DFT results

With r²SCAN, we obtain for monoclinic InGa2SnS6 (C2/c, No. 15) a N_5s(EF) of In in states/(eV·In atom) of 0.021, a N_5p(EF) of In in states/(eV·In atom) of 0.010, a N_4s(EF) of Ga in states/(eV·Ga atom) of 0.012, a N_4p(EF) of Ga in states/(eV·Ga atom) of 0.056, a N_5s(EF) of Sn in states/(eV·Sn atom) of 0.67 and a N_5p(EF) of Sn in states/(eV·Sn atom) of 0.042.
With r²SCAN, we obtain for tetragonal GdCoGa5 (P4/mmm, No. 123) (remark: metallic, and in good metals electrons carry most of the heat) a bulk-to-shear modulus ratio of 1.52, a longitudinal acoustic velocity of 4.76 km s⁻¹, a shear wave velocity of 2.82 km s⁻¹, an average sound speed v_avg of 3.12 km s⁻¹, a TD of 361 K and a minimum lattice thermal conductivity κ_min of 0.87 W/m-K.
Calculations on NiIr3 (P4/mmm) with r²SCAN yield an average spin moment ms per Ni site including the moments it induces of 0.39 μ_B.
Calculations on monoclinic SrLaPdGe2 (C2/m, No. 12) with r²SCAN yield a C_abs/V of a small sphere in water (400–700 nm) of 17 μm²/μm³ and a C_abs/V of a small sphere in water (700–1350 nm) of 6.1 μm²/μm³.